{"compound": "a shorted capacitor of polar (Pca21) HfO2 (001) between W(110) electrodes", "system": "8 cation planes thick, bcc W strained to fit the film, abrupt single-domain model, polarization counted from cubic fluorite, with 1/2 O added and 1/2 H added for each outermost cation at its top interface, polarized away from the top interface, at the interface that the polarization points away from", "method": "r2SCAN+rVV10", "remark": "not checked against measurements", "distance between the film's outermost cation plane and the first electrode plane [Å]": 3.02, "buckling of the first electrode layer [Å]": 0.35, "area-normalized Bader charge of the adjacent half-electrode [e/nm²]": 8.10, "⟨q_Bader⟩ of the film's outermost H atoms [e]": -0.48, "⟨q_Bader⟩ of the film's outermost O atoms [e]": -1.22, "largest outward offset of the film's H from its terminal cation layer [Å]": 1.69}
{"compound": "SiHI2 adsorbed on Si-terminated TaSi2(10-12) precovered with 3.9 N(CH3)2 per nm²", "system": "1.53 nm² cell", "method": "r2SCAN+rVV10//rev-vdW-DF2", "remark": "the same calculation in rev-vdW-DF2 missed its lab check on clean surfaces; the layer rearranges into a higher form than its reference, and a lower one may exist; an adsorbed state may be short-lived", "change in adsorption energy relative to the clean surface (positive = weaker binding) [eV]": 1.10}
{"compound": "a-GeO2", "system": "one NH3 molecule, site of lowest insertion energy in one supercell, nearest atom of the unperturbed glass 2.49 Å from its center, tightest contact H–O 1.98 Å", "method": "rev-vdW-DF2 on r2SCAN+rVV10 geometries", "remark": "not checked against measurements; a learned potential made the glass", "binding energy of the dissolved species in the host (free gas as zero, negative if bound) [eV]": -1.10}
{"compound": "AlAs (F-43m) with C replacing 1.56% of the As atoms (3.4×10²⁰ cm⁻³)", "system": "neutral dopants on a regular lattice, r2SCAN cell of the dopant-free crystal, SOC off", "method": "r2SCAN", "remark": "not checked against measurements", "depth of the Fermi level below the VBM (pristine host, same hole density, compensating jellium) [eV]": 0.090}
{"compound": "wurtzite AlN", "space_group": "P63mc", "system": "B on Al's site next to S on N's site, charge 0, spin 1/2, about Cs symmetry, nucleus: B with 3 N at 1.60 to 1.61 Å, part of the defect and with the most spin", "method": "DD-PBE0 on HSE06 geometries", "remark": "this charge is never the stable one", "a_iso(¹¹B) [MHz]": 88.7, "dipolar hyperfine coupling T of ¹¹B (A∥ = a_iso + 2T) [MHz]": 33.3, "e²qQ/h for ¹¹B [MHz]": 0.12, "Voronoi spin population of the atom [electrons]": 0.472}
{"compound": "a-InGaO (In:Ga = 1:1)", "system": "O atom (bonded to 3 In; 2.45 Å from the defect) at an O vacancy (charge +2; the missing O was bonded to 3 In and 1 Ga; nearest metals In at 2.4 Å, In at 2.4 Å, Ga at 2.5 Å, In at 2.6 Å and Ga at 3.1 Å)", "method": "LAK on r2SCAN geometries", "remark": "such values missed their lab check; a learned potential made the glass; includes a lasting rearrangement of the glass", "¹⁷O quadrupole coupling C_Q (eQV_zz/h) [MHz]": 3.75}
{"compound": "α-cristobalite SiO2(101) with 4.9 single Si-OH groups per nm²", "system": "reaction O-H* + Ni(iPr-amd)2 → O-Ni(iPr-amd)* + HiPr-amd (first ligand exchange; iPr-amd = N,N'-diisopropylacetamidinato), 1.63 nm² surface cell", "method": "r2SCAN+rVV10", "remark": "the saddle covers only part of the step", "TS distance between the H and N atoms that become bonded [Å]": 1.03, "TS distance between the Ni and O atoms that become bonded [Å]": 3.21, "d(O–H) at the TS (bond cleaved) [Å]": 1.97, "TS bond length of the shorter of the two Ni–N bonds that are cleaved [Å]": 1.94, "R(Ni-N) in the transition-state geometry, longer of the two bonds broken [Å]": 1.94, "lower bound on ν_imag at the transition state [cm^-1]": 664}
{"compound": "sinoite (disilicon dinitride oxide)", "system": "Al–P defect pair (Al_Si–P_Si), charge +1, spin 1/2, about C1 symmetry, nucleus: Si with 1 O at 1.61 Å and 3 N at 1.70 to 1.77 Å, 1.77 Å from the atom with the most spin", "method": "HSE06", "Voronoi spin population of the atom [electrons]": -0.006, "net s-electron spin within the atom's projector augmented-wave sphere [electrons]": -0.003, "p-orbital spin population in the atom's PAW sphere [electrons]": -0.009, "d-orbital spin population in the atom's PAW sphere [electrons]": 0.001}